Simulation summary

| Compound | System | Method | Remark | Induced OOP polarization at 1 MV/cm (dielectrically softer sense) [μC cm⁻²] | ESD (1 MV/cm, field normal to film, softer sense) [J/cm³] |
|---|---|---|---|---|---|
| perovskite-type SrTiO$_{3}$ in which barium replaces 4 of the strontium atoms in 8 formula units | one quasi-random cell, (110) film at 0% biaxial strain, space group Cc, pseudocubic axes a ≤ b, single domain at 0 K and fixed strain | DFT (PBEsol) | the same calculation in r2SCAN+rVV10 missed its lab check; for one orientation of the dopants; seems to include a switch that may be irreversible; the cell is polar, so this may be a frozen ferroelectric's response; r2SCAN+rVV10 missed a lab check of how strain shifts anatase's soft mode; omits the quantum motion that keeps real SrTiO3 non-polar | 54.16 | 4.86 |